ScSi2TaO8 (I-4m2) by vdW-DF2 -> electron effective mass m* 1.94 m_e
Rh6Al2B (Fm-3m), In substituting for Al, 1 in 8 by r2SCAN -> a-axis lattice constant 7.832 Å, average distance from the dopant site to its 12 nearest neighbors 2.827 Å, relative variation of the volume per atom 1.034 %
BiPd4Pt4 (No. 139) by mTASK -> DOS within ~0.4 eV of E_F 0.899 states/eV per atom
(11-20) YLaAsSb surface (No. 160), 10.8 Å thick by r2SCAN -> average nearest-neighbor distance 2.953 Å, extent of the slab's atomic coordinates along the surface normal 9.172 Å, minimum distance between any two atoms 2.821 Å
tin sesquisulfide (No. 12) by rev-vdW-DF2 -> DOS within ~0.4 eV of E_F 0.374 states/eV per atom
CdCs2GeS2O2 (No. 5) by r2SCAN (remark: doubtful: the cell and its end members may not have kept one structure) -> Cs2CdGeO4–Cs2CdGeS4 mixing energy (I-4 endmembers as reference) 48.15 meV atom⁻¹
(11-20) Sr2P surface (No. 166), 11.1 Å thick by HSE06 -> theoretical band gap 0.00 eV
Pt2Ba (No. 227), palladium incorporated on the platinum sublattice (Pd_Pt), 1 out of 16 by PBEsol -> substitution energy E_sub 0.19 eV
RuMnYC2 (No. 119), neutral yttrium vacancy defect (Vac_Y), 25-atom supercell by r2SCAN (remark: doubtful: it relaxed to a cell whose proportions differ from the given one's by over 8%) -> DOS within ~0.4 eV of E_F 0.354 states/eV per atom, spin polarization near the Fermi level -35.42 %, net magnetic moment of the simulation cell (spin only) 11.87 Bohr magnetons, maximum atom-resolved spin moment 2.714 Bohr magnetons
SnSiGe2 (No. 6), neutral germanium-on-silicon antisite (Ge_Si) (next to 4 Ge), pure-element reservoirs, 32-atom supercell by BEEF-vdW (remark: doubtful: it includes the strain energy of another functional's geometry) -> E_form -0.07 eV
Bi5Ca8S (No. 82), neutral bismuth vacancy defect (Vac_Bi) (site 1 of 2), 28-atom supercell by HSE06 (remark: doubtful: the average over energy may be far from the value at the Fermi level itself, and can even change the other way) -> DOS within ~0.4 eV of E_F 0.100 states/eV per atom
(111) Co6BSn2 surface (No. 225), 12.9 Å thick by PBEsol -> net spin moment 0.42 μB per atom
(001) Ni2Co surface (No. 15), 12.0 Å thick by MEAM (force field) -> surface energy γ 1.66 J/m2
(10-10) GaInO2 surface (No. 166), 3.5 Å thick by r2SCAN -> average nearest-neighbor distance 1.979 Å, extent of the slab's atomic coordinates along the surface normal 4.446 Å, minimum distance between any two atoms 1.886 Å
Ca2ScCu9 (C2/m) by r2SCAN -> DOS within ~0.4 eV of E_F 0.517 states/eV per atom
(11-20) GaPdRu2Sc4 surface (No. 166), 11.4 Å thick by vdW-DF3-opt1 (remark: doubtful: it includes the strain energy of another functional's geometry) -> surface energy γ 1.71 J/m2
Zn3CdS2Se2 (No. 115), neutral cadmium self-interstitial (Cd_i), pure-element reservoirs, 32-atom supercell by PBEsol -> E_form 3.09 eV
InGaSe2 (P-6m2), Cl substituting for Se (site 2 of 4), 1 in 24 by r2SCAN+D4 (remark: doubtful) -> substitution energy E_sub 0.90 eV
(100) GaNi2V surface (No. 139), 7.8 Å thick by PET-OMat-S (machine-learned potential) -> surface energy γ 1.76 J/m2
Cd5S2Te3 (Imm2) by r2SCAN -> ΔE_f -0.64 eV per atom
Co9B2Ge4 (No. 121) by PBEsol -> DOS within ~0.4 eV of E_F 0.877 states/eV per atom, spin polarization near the Fermi level -19.14 %, maximum atom-resolved spin moment 0.466 Bohr magnetons
Zn7S5SeTe (No. 160) by HSE06 -> theoretical largest gap near E_F 1.202 eV, theoretical gap between the highest occupied and lowest unoccupied levels 1.202 eV
Mo5V4 (No. 12) by r2SCAN -> mean separation ⟨d⟩ between molybdenum and its 8 closest neighbors 2.660 Å
Cu5SbAs2Se8 (No. 1), closely spaced dopants by LDA -> DOS within ~0.4 eV of E_F 0.427 states/eV per atom